Computed values

formula & space group & functional & wavelength of the dip in R(λ) [nm] & reflectance at the dip [%] \\
\hline
hexagonal Ga$_3$RhLa$_3$Si$_2$ & P$\bar{6}$2m & r²SCAN & 460 & 51 \\